DFT results

DFT-PBE predicts that PZT 50/50 in P4/mmm (remark: without LO-TO splitting) has a maximum zone-center phonon frequency (no LO-TO splitting) of 707 cm^-1.